First-principles data

KIrS2 (R-3m), (11-20) slab, slab thickness = 5.6 Å by DFT-PBEsol -> surface energy 1.0 J m-2
NiAsS (P213), neutral Ni vacancy defect, supercell of 24 atoms by DFT-PBEsol -> DOS near EF (about ±0.4 eV) 0.408 states/eV per atom